4H-SiC (P63mc), F on C's site next to a vacancy of Si, 4H polytype, charge +1, spin 1, on the hexagonal site of Si and the quasi-cubic site of C, about Cs symmetry, nucleus: Si with 4 C at 1.83 to 1.91 Å, 1.83 Å from the atom with the most spin, mean of 2 alike, the higher in isotropic coupling's size of 2 such
functional: HSE06
remark: the isotropic part lacks core polarization
²⁹Si principal hyperfine coupling constant (smallest in magnitude): 12.7 MHz
²⁹Si A-tensor principal component of second-largest magnitude: 12.9 MHz
²⁹Si HF tensor principal value A_ii (largest in magnitude): 13.1 MHz

free pair of neutral cadmium and mercury atoms, lowest electronic state found, head-on collision, vs. center-of-mass energy
functional: scalar-relativistic MP2
remark: not checked against measurements
closest-approach distance at 1 eV: 2.362 Å
closest-approach distance at 3 eV: 2.116 Å
closest-approach distance at 10 eV: 1.834 Å
closest-approach distance at 30 eV: 1.574 Å
closest-approach distance at 100 eV: 1.283 Å
closest-approach distance at 300 eV: 1.019 Å

free pair of neutral nickel and zinc atoms, lowest electronic state found, head-on collision, vs. center-of-mass energy
functional: scalar-relativistic MP2
remark: not checked against measurements; far from CCSD(T), as second order isn't enough
closest-approach distance at 1 eV: 1.687 Å
closest-approach distance at 3 eV: 1.594 Å
closest-approach distance at 10 eV: 1.422 Å

polar orthorhombic (Pca21) Hf0.5Zr0.5O2 with Be on 6.25% of the cation sites and compensating vacancies on 3.12% of the O sites, stress-free, one quasi-random Hf15Zr15Be2O62 cell, single domain, axis 1 the long one and 3 along the polarization as counted from fluorite
functional: r2SCAN+rVV10
remark: not checked against measurements
piezoelectric charge coefficient (d33): -0.4 pm/V
piezoelectric charge coefficient (d31): -1.5 pm/V
piezoelectric charge coefficient (d32): -2.0 pm/V
piezoelectric charge coefficient (d15): 0.4 pm/V
piezoelectric charge coefficient (d24): 10.7 pm/V
film piezoelectric modulus d33,f under substrate clamping, along c: -1.52 pm/V